Compound, Symmetry, System, Theory, Remark, Result
calcium magnesium oxide (Ca2MgO3), "P-3m1, No. 164", "(21-32)-oriented surface, top layer Ca2MgO3, then Ca2MgO3", DFT-r2SCAN, -, surface energy 1.21 J/m²
Al(OH)2I·2H2O, "C2/c, No. 15", "(110)-oriented surface, top layer H, then I", r2SCAN+rVV10, -, occupied surface-state level above the bulk VBM 0.42 eV; directionally averaged tensile surface stress 0.6 N/m
SrV13O18, P1, -, r2SCAN+U, -, E_hull 4 meV per atom; crystallographic density Dx 5.09 g/cm3
NiPd3, P4/mmm, "(102) surface, ending in Pd over NiPd", DFT-r2SCAN, -, magnetic moment within the atomic spheres of the uppermost Pd atoms 0.28 μ_B; magnetic moment within the atomic spheres of the uppermost Ni atoms 1.21 μ_B
La5O2NS4, "C2/m, No. 12", small electron polaron, DFT-r2SCAN, no self-trapped carrier was found, energy gain upon self-trapping 0.00 eV
hafnium niobium carbide (HfNb2C3), "P-3m1, No. 164", -, DFT-r2SCAN, -, closest Nb–C contact distance 2.24 angstrom; closest Hf–C contact distance 2.29 angstrom
Zr8Sn intermetallic, "I4/mmm, No. 139", "(101)-oriented surface, top layer half a layer of Zr, then 3 Zr", DFT-r2SCAN, -, work function φ 3.64 eV
wurtzite GaN, "P63mc, No. 186", C_Ga-C_Ga complex, DFT-r2SCAN, -, minimum energy found with respect to the nearest pair for charge +2 and defect–defect distance 4.5 Å 1.14 eV
NbMoSe5, P21/m, -, r2SCAN+rVV10, -, bulk interlayer spacing 8.66 angstrom; shortest interlayer contact distance d_min 3.48 angstrom
In2Se2S, C2/m, "Se on In's site, site 4i at 0.12 0 0.44", r2SCAN+rVV10 with HSE06 band edges, "The perfect crystal gains by a distortion that a defect or a carrier set off in another calculation, so it is probably unstable at 0 K, and these numbers are for the undistorted form", "no-phonon line energy for electron trapping by the defect in charge state +1 1.01 eV; relaxation energy E_rel (electron capture, initial charge +1) 0.80 eV; average vibrational quantum for electron capture by a centre of charge +1 15 meV; HR factor S, lower limit (e⁻ capture, charge state +1) 53.1; classical electron capture barrier ΔEb (initial charge +1) 0.01 eV"
HgCd2Te2Se, "Cmc21, No. 36", self-localized hole, r2SCAN+rVV10, no self-trapped carrier was found, energy gain upon self-trapping 0.00 eV
calcium chromium niobium oxide (Ca2CrNbO6), "P21/c, No. 14", "(010)-oriented surface, top layer 2 O, then Ca", r2SCAN+U, -, outward relaxation of surface O atoms relative to the slab center -0.21 angstrom